cubic Cr4RhPd (F-43m); r2SCAN meta-GGA; R(450 nm): 57 %; R(550 nm): 59 %; R(633 nm): 59 %; R(650 nm): 59 %
tetragonal Ni2PtSb (P4/mmm); r2SCAN meta-GGA; R(450 nm): 51 %; R(550 nm): 60 %; R(633 nm): 64 %; R(650 nm): 65 %
orthorhombic Mg2NbIr2 (Cmmm); r2SCAN meta-GGA; R(450 nm): 60 %; R(550 nm): 60 %; R(633 nm): 60 %; R(650 nm): 60 %
tetragonal BaPdAgSn2 (I-4m2); r2SCAN meta-GGA; R(450 nm): 41 %; R(550 nm): 39 %; R(633 nm): 52 %; R(650 nm): 52 %
tetragonal Ca4PdIn3 (P4/mmm); r2SCAN meta-GGA; R(450 nm): 47 %; R(550 nm): 60 %; R(633 nm): 69 %; R(650 nm): 69 %
Na2ZnSi (Cmcm); r2SCAN meta-GGA; R(450 nm): 51 %; R(550 nm): 50 %; R(633 nm): 45 %; R(650 nm): 44 %
cubic La4NiGa12 (Im-3m); r2SCAN meta-GGA; R(450 nm): 67 %; R(550 nm): 70 %; R(633 nm): 68 %; R(650 nm): 68 %
rhombohedral La6CoIrPt2 (R3); r2SCAN meta-GGA; R(450 nm): 41 %; R(550 nm): 53 %; R(633 nm): 55 %; R(650 nm): 55 %
Ca2InSn (P4/mmm); r2SCAN meta-GGA; R(450 nm): 45 %; R(550 nm): 64 %; R(633 nm): 71 %; R(650 nm): 72 %
tetragonal La2Pd3GaAs4 (P-4m2); r2SCAN meta-GGA; R(450 nm): 47 %; R(550 nm): 51 %; R(633 nm): 49 %; R(650 nm): 49 %
tetragonal CaPd15Bi4 (P4/mmm); r2SCAN meta-GGA; R(450 nm): 62 %; R(550 nm): 64 %; R(633 nm): 66 %; R(650 nm): 66 %
La2AgZn2 (C2/m); r2SCAN meta-GGA; R(450 nm): 55 %; R(550 nm): 63 %; R(633 nm): 64 %; R(650 nm): 65 %